DFT results

Within r²SCAN, VPt in P4/mmm is found to have a mean Fermi velocity ⟨vF⟩ of 4.882 10⁵ m/s, a Voigt–Reuss–Hill shear modulus of 148.9 GPa, an E_VRH of 376.3 GPa, a structural energy difference relative to the Pmma form of -18.15 meV/atom, a Poisson's ratio (Hill) of 0.264 and a polycrystalline P-wave velocity of 5.647 km/s.
TaPdGe in P-6m2 was studied in LDA (remark: doubtful), where its mean Fermi velocity ⟨vF⟩ equals 3.123 10⁵ m/s.
hexagonal ZrGa2 in P6/mmm, no. 191 ([0001]–[11-20] shear strain: +3%) was studied in r²SCAN (remark: doubtful), where its mean Fermi velocity ⟨vF⟩ equals 4.761 10⁵ m/s.
Within PBEsol, La2ZnSn in Pmm2 is found to have a mean Fermi velocity ⟨vF⟩ of 2.873 10⁵ m/s, a free-carrier plasma energy averaged over all directions of 2.824 eV and a direction-averaged ρλ of 26.15 10⁻¹⁶ Ω m².
Within HSE06, 1T-palladium diselenide in P-3m1, no. 164 (remark: doubtful) is found to have a mean Fermi velocity ⟨vF⟩ of 5.027 10⁵ m/s.
Within rVV10, tetragonal Pd2PtSn in P4/mmm, no. 123 ((001) in-plane biaxial strain of -3%) is found to have a mean Fermi velocity ⟨vF⟩ of 2.357 10⁵ m/s, a strain energy Es of 21.29 meV/atom and a direction-averaged in-plane stress σip (positive for tension) of -7.070 GPa.
Within HSE06, hcp metallic rhodium (under 12 GPa) (remark: doubtful) is found to have a mean Fermi velocity ⟨vF⟩ of 5.010 10⁵ m/s.
Within r²SCAN+SOC, W3Ti in Fm-3m (on the lattice of W3Mo) is found to have a mean Fermi velocity ⟨vF⟩ of 5.534 10⁵ m/s.
tetragonal Ir2InPb in P4/mmm, no. 123 (same cell size and shape as Ir2InGa) was studied in PBEsol (remark: doubtful), where its mean Fermi velocity ⟨vF⟩ equals 7.618 10⁵ m/s.
tetragonal Sc2RuPd in P4/mmm, no. 123 (same cell size and shape as Sc2RuNi) was studied in HSE06 (remark: doubtful), where its mean Fermi velocity ⟨vF⟩ equals 7.130 10⁵ m/s.
Within PBEsol+SOC, L10 InMg (remark: doubtful) is found to have a mean Fermi velocity ⟨vF⟩ of 12.55 10⁵ m/s.
tetragonal Sr2Y in I4/mmm, no. 139 was studied in LDA, where its mean Fermi velocity ⟨vF⟩ equals 1.632 10⁵ m/s.
Within r²SCAN, tetragonal Ta2NbIn in P4/mmm, no. 123 (same cell size and shape as Zr2NbIn) (remark: doubtful) is found to have a mean Fermi velocity ⟨vF⟩ of 3.505 10⁵ m/s, a ħω_p,c of 2.425 eV and a ρ0 × λ (∥ c) of 34.73 10⁻¹⁶ Ω m².
Within rSCAN, tetragonal Al2ScSn in P4/mmm, no. 123 (same cell size and shape as Mg2ScSn) (remark: doubtful) is found to have a mean Fermi velocity ⟨vF⟩ of 6.013 10⁵ m/s.
Within HSE06, rhombohedral BaCuGe2 in R-3m, no. 166 is found to have a mean Fermi velocity ⟨vF⟩ of 7.182 10⁵ m/s.
BaNi in P63/mmc was studied in r²SCAN+rVV10 (remark: doubtful), where its mean Fermi velocity ⟨vF⟩ equals 2.520 10⁵ m/s.
hexagonal AlAgZn in P-6m2, no. 187 was studied in AM05 (remark: doubtful), where its mean Fermi velocity ⟨vF⟩ equals 8.411 10⁵ m/s.
Within PBEsol, tetragonal SrAlLaIn in P4mm, no. 99 (remark: doubtful) is found to have a mean Fermi velocity ⟨vF⟩ of 3.627 10⁵ m/s.
tetragonal HfTi2In in P4/mmm, no. 123 was studied in r²SCAN (remark: doubtful), where its mean Fermi velocity ⟨vF⟩ equals 2.229 10⁵ m/s.
tetragonal Zr2PdGa in P4/mmm, no. 123 was studied in LDA (remark: doubtful), where its mean Fermi velocity ⟨vF⟩ equals 3.550 10⁵ m/s.
Within r²SCAN, tetragonal RuAgZn2 in P4/mmm, no. 123 (same cell size and shape as RuCuZn2) (remark: doubtful) is found to have a mean Fermi velocity ⟨vF⟩ of 5.747 10⁵ m/s.
tetragonal ZrGa2In in P4/mmm, no. 123 was studied in LDA (remark: doubtful), where its mean Fermi velocity ⟨vF⟩ equals 6.423 10⁵ m/s.
Within PBEsol, cubic W2CrFe in Fm-3m, no. 225 (same cell size and shape as Ta2CrFe) (remark: doubtful) is found to have a mean Fermi velocity ⟨vF⟩ of 2.797 10⁵ m/s.
tetragonal Lu2PdAg in P4/mmm, no. 123 (same cell size and shape as Y2PdAg) was studied in MS1 (remark: doubtful), where its mean Fermi velocity ⟨vF⟩ equals 5.845 10⁵ m/s.